Simulation summary

| formula | case | theory | remark | result |
|---|---|---|---|---|
| HCOOH* → COOH* + H* on Ir(111) precovered with 7.8 CO/nm² | A = 1.03 nm² | r2SCAN+rVV10//rev-vdW-DF2 | the same calculation in rev-vdW-DF2 missed its lab check on clean surfaces' barriers; the layer rearranges into a higher form than its reference, and a lower one may exist; the saddle is mainly another motion than the bond's breaking | barrier height from the adsorbed reactant to the transition state 0.77 eV; Ea,rev (from separately adsorbed products) 1.21 eV; TS energy shift, covered minus clean surface, gas-referenced 0.28 eV |
| bare monoclinic HfO2(-111) | surface O atom (bonded to H and 2 Hf; 0.1 Å above the adsorbate-free surface's top heavy atom) beside reacted benzotriazole (split into C6H4N3 (on Hf) and H (on O)), coverage 0.76 per nm² | PBEsol ΔSCF on r2SCAN+rVV10 geometries | its lab check passed, but had no case like this; other products may be lower | O 1s core-level binding energy (CLBE, from the surface's pre-adsorption vacuum level, aligned to one measured peak) 537.01 eV; O 1s CLS relative to the substrate component 1.36 eV |
| bixbyite yttrium oxide | Zn at the Y position (Zn_Y), 6-coordinate Y site, mean Y–O bond length 2.28 Å, spin-only moments 1 μB (charge 0) and 0 μB (charge -1) | HISS | the same atoms are lower as another defect; this method missed its lab check | E(1-/0) - E_VBM 1.65 eV; E_CBM - E(1-/0) 4.77 eV |
| amorphous In-Ga oxide (In:Ga = 1:5) | O atom (bonded to 3 Ga at 1.83 to 1.89 Å), defect-free, quenched sample 4 | r²SCAN | such values missed their lab check; a learned potential made the glass | ¹⁷O NMR quadrupolar coupling parameter C_Q 6.48 MHz; EFG tensor asymmetry 0.40 |